Cl on an O dangling-bond site (one Al backbond) near the interface of a-Al2O3 on a MoS2 monolayer, z = 0.3 Å into amorphous Al2O3, with z = 0 at interface 2; r²SCAN+rVV10 (remark: one site in one model; includes a wider rearrangement of the stack; not checked against measurements); passivation reaction energy (negative if exothermic) exchanging atoms with Cl2 molecules and O2 molecules (Fermi level at mid-gap of monolayer MoS2) -0.36 eV